Calculated properties

1. rutile SnO₂ (P4₂/mnm), silicon replacing tin, charge +1, spin 1/2, about C2v symmetry, nucleus: Sn with 6 O at 2.05 to 2.14 Å, 4.13 Å from the atom with the most spin, mean of 4 alike: r2SCAN on HSE06 geometries (remark: the isotropic part lacks core polarization) isotropic ¹¹⁹Sn hyperfine coupling constant A_iso 15.5 MHz, A_dip(¹¹⁹Sn) (A∥ = A_iso + 2A_dip) -0.46 MHz